Formula	Symmetry	Case	Functional	Remark	Result
the reaction NH2NH* → NHNH* + H* on Rh(111)	-	-	harmonic transition-state theory on optB88-vdW//rev-vdW-DF2	the same calculation in rev-vdW-DF2 missed its lab check on barriers	log10 of the forward rate constant in s⁻¹ (200 °C) 4.0; log10 of the forward rate constant in s⁻¹ (300 °C) 5.7; log10 of the forward rate constant in s⁻¹ (400 °C) 6.9; log10 of the backward rate constant in s⁻¹ (300 °C, per site at unit coverages) 6.2
the gas-phase dissociative electron attachment e⁻ + TaClBr → TaCl + Br⁻	-	-	r2SCAN-D4//ωB97X-D3(BJ)	not checked against measurements; includes a large, rough spin-orbit shift; a ground state's spin is unsure	thermochemical threshold energy at 0 K 1.47 eV
gas-phase reaction TiCl3(SMe) → TiCl3 + SMe	-	-	r2SCAN-D4//PBE0-D3(BJ)	not checked against measurements	bond dissociation enthalpy at 298 K 280.9 kJ/mol
TaCl4 adsorbed on the (110) facet of Al3Ta with Al as the terminating layer	-	-	rev-vdW-DF2	this method missed its lab check on binding energies; the program warned about an electronic state	harmonic free energy of adsorption at 10 Pa (200 °C) -1.89 eV; harmonic free energy of adsorption at 10 Pa (300 °C) -1.60 eV; harmonic free energy of adsorption at 10 Pa (400 °C) -1.32 eV
amorphous phase of Si4O5N2	-	reaction Si-N + NH3 → Si-NH2 + H-N of one molecule with one Si-N bond, N bound to 3 Si is displaced from Si with 3 O and 1 N ligands, at a single representative 1.76 Å bond forming Si–N–Si angles of 111° and 119°	r2SCAN on r2SCAN+rVV10 geometries	the same calculation in r2SCAN+rVV10 missed its lab check on reaction energies; a learned potential made the glass	reaction energy (from the free gas and the empty glass, negative if favourable) 1.83 eV
polar Pca2₁ ZrO2 containing Be on 3.12% of cation sites together with compensating O-site vacancies on 1.56% of O sites	-	(001) epitaxial film, 0% biaxial strain, alloy modeled by one Zr31BeO63 SQS	r2SCAN+rVV10	not checked against measurements	lattice constant a 5.270 Å; lattice constant b 5.077 Å; lattice constant c 5.074 Å
Cl-passivated 2×1 Si(100) surface with each dimer atom capped by a single Cl	-	one impact of a neutral 15 eV Ar atom, incident along the normal, aimed at a point 0.1 Å from the middle of the widest gap between the top atoms, on a line that passes 1.90 Å from Si 1.2 Å below the top and 0.15 Å from Si 2.5 Å below the top, slab at 0 K, depths below the host's highest atom, negative above it	r2SCAN molecular dynamics	one trajectory, not a mean	depth of the projectile (at 1.3 fs) -4.63 Å; depth of the projectile (at 8.9 fs) -3.98 Å; depth of the projectile (at 16.6 fs) -3.33 Å; depth of the projectile (at 24.4 fs) -2.68 Å; depth of the projectile (at 32.3 fs) -2.03 Å; depth of the projectile (at 40.4 fs) -1.38 Å
4H-SiC	P63mc	Sb on C's site, 4H polytype, hexagonal (h) C site, neutral, 1 unpaired electron	DFT-PBEsol	from a small supercell, whose images affect the defect strongly	distance from Sb to Si (the 2 nearest Si) 2.31 Å; distance from Sb to Si (the 3rd to 4th nearest Si) 2.33 Å
SiH3/NiSi(111) (Ni/Si termination, Cp precoverage 1.9 nm⁻²)	-	in-plane cell area 1.54 nm²	optB88-vdW//rev-vdW-DF2	the same calculation in rev-vdW-DF2 missed its lab check on clean surfaces; the clean surface's cell may differ in width	change in adsorption energy from the clean surface (positive if weaker) -0.09 eV
zinc-blende AlAs	F-43m	Sb on As's site, in the growth that favours it most, with chemical potentials relative to the elements of 0 eV for Sb and -0.71 eV for As	r2SCAN with HSE06 band edges	not checked against measurements	formation energy with Fermi level at valence band top (charge 0) 0.28 eV; formation energy with Fermi level in mid gap 0.28 eV
aqueous hydrolysis of the Si-N bond of SiF3-N(SiH3)2 (Si3N4 cluster model) assisted by ethylenediamine (EDA)	-	3 additional explicit water molecules, 1 M etchant, associative mechanism	ωB97M-V/SMD//B3LYP-D4	this method missed its lab check; no saddle was found, so a constrained structure stands in for it	Gibbs energy of the first transition state relative to the separated reactants (Si-O forms, 25 °C) 27.0 kJ/mol
the gas-phase dissociative electron attachment e⁻ + GaMe2Br → GaMeBr + CH3⁻	-	-	CCSD(T)//ωB97X-D3(BJ)	not checked against measurements	thermochemical threshold energy at 0 K 3.15 eV
a single Cu adatom at a B step (with a triangular microfacet), with Co in every second site of its edge, of Cu(111)	-	-	transition-state theory on r2SCAN+rVV10 with PBEsol's prefactor	this method missed its lab check on barriers; the added element's arrangement is assumed; the prefactor is assumed, and may be tenfold off	rate per path of descending the step by exchange (25 °C) 9.2e+10 s⁻¹
gaseous InMePh	-	name: methyl(phenyl)indium	binary-encounter-Bethe (BEB) theory on Hartree-Fock orbitals with an ωB97M-V threshold	not checked against measurements	total electron-impact ionization cross section at 8 eV 0.239 Å²; total electron-impact ionization cross section at 10 eV 0.879 Å²; total electron-impact ionization cross section at 12 eV 2.12 Å²; total electron-impact ionization cross section at 15 eV 4.19 Å²; total electron-impact ionization cross section at 20 eV 8.31 Å²; total electron-impact ionization cross section at 30 eV 14.1 Å²
adsorbed NHNH on Hf/N-terminated HfN(100)	-	-	r2SCAN+rVV10//rev-vdW-DF2	the same calculation in rev-vdW-DF2 missed its lab check on binding energies; the program warned about an electronic state	harmonic free energy of adsorption at 10 Pa (200 °C) -2.24 eV; harmonic free energy of adsorption at 10 Pa (300 °C) -1.99 eV; harmonic free energy of adsorption at 10 Pa (400 °C) -1.74 eV
amorphous SiO2 with 4.1 OH per nm²	-	reaction [C2H3O2]* + Ta(NMe2)5 → NMe2* + [C2H3O2]Ta(NMe2)4 (Ta(NMe2)5 = pentakis(dimethylamido)tantalum) at a full inhibitor layer of acetic acid (bound by AcOH + OH* → C2H3O2* + H2O; 3.4 per nm²), less one molecule per cell,, 1.45 nm² cell	ωB97M-V//r2SCAN+rVV10	not checked against measurements; an unconfirmed saddle; one patch of a glass that a learned potential made; the slab has a lower form	transition-state energy (relative to the separated reactants) 0.37 eV; activation barrier (from the adsorbed state) 1.27 eV
CH3NCCH2 adsorbed on Al-terminated RuAl(100)	-	-	r2SCAN+rVV10//rev-vdW-DF2	the same calculation in rev-vdW-DF2 missed its lab check on binding energies	harmonic free energy of adsorption at 10 Pa (200 °C) -1.02 eV; harmonic free energy of adsorption at 10 Pa (300 °C) -0.73 eV; harmonic free energy of adsorption at 10 Pa (400 °C) -0.43 eV
gaseous Ir(PF3)3	-	name: tris(trifluorophosphine)iridium	ωB97M-V//ωB97X-D3(BJ)	-	change in the cation's energy on relaxing from the neutral's geometry -0.80 eV; change in the anion's energy on relaxing from the neutral's geometry -1.01 eV
bixbyite indium oxide	Ia-3	H(i)-O(i) pair, charge +1, atom: In with 7 O at 2.12 to 2.35 Å, 2.2 Å from the defect	PBEsol ΔSCF on r2SCAN geometries	such values missed their lab check, which had only other elements	core-level In 3d binding-energy shift (relative to the same site in the perfect crystal) 0.67 eV; core-level In 3d binding-energy shift (relative to the mean over In's sites in the perfect crystal) 0.68 eV
fluorosilicate glass (SiOF) with 7 atomic percent fluorine (model composition Si36F8O68)	-	reaction Si-F + HF → Si-F + HF of one molecule with one Si-F bond, at one 1.58 Å bond picked as typical, with the attacked Si bonded to F at 1.58, O at 1.60, O at 1.60 and O at 1.61 Å, and the leaving F to 1 Si, in the product	r2SCAN+rVV10	the glass is a bond-switching model	Bader charge of the attacked Si 3.28 e; Bader charge of the molecule's F -0.85 e
dipolar dissociation (DD) channel e⁻ + MoCl2(CO)3 → Cl⁻ + [MoCl(CO)3]⁺ + e⁻ (gas phase)	-	-	ωB97M-V//ωB97X-D3(BJ)	not checked against measurements; far from the other functionals; a ground state's spin is unsure	thermochemical threshold energy at 0 K 7.63 eV
isolated neutral Cs–Ir diatomic system	-	head-on impact, CM-frame energies, lowest electronic state obtained	scalar-relativistic Hartree-Fock	not checked against measurements; lacks spin-orbit coupling, which matters here	distance of closest approach (at 3 eV) 2.118 Å; distance of closest approach (at 10 eV) 1.812 Å; distance of closest approach (at 30 eV) 1.556 Å; distance of closest approach (at 100 eV) 1.278 Å
Si2Cl6/rutile SnO2(110), hydroxylated (terminal OH: 4.7 nm⁻², bridging OH: 4.7 nm⁻²)	-	0.78 intact molecules per nm²	r2SCAN+rVV10	not checked against measurements; depends on the slab's thickness; at best metastable, as a reacted form is lower in r2SCAN+rVV10	adsorption energy (negative if bound) -0.63 eV
Ir(111) with a quarter monolayer of O adsorbed at fcc hollows in a (2×2) pattern	-	surface Ir atom (bonded to 9 Ir, and to C of the adsorbate; 1.1 Å below the adsorbate-free surface's top heavy atom) beside reacted COS (split into CO (on Ir) and S (on Ir)), coverage 0.98 × 10¹⁴ cm⁻²	RPBE ΔSCF on r2SCAN+rVV10 geometries	its lab check passed, but had no case like this; other products may be lower	core-level Ir 4f7/2 binding energy (from the Fermi level, calibrated to one measured line) 60.90 eV; core-level Ir 4f7/2 binding-energy shift (relative to the substrate's own line) 0.09 eV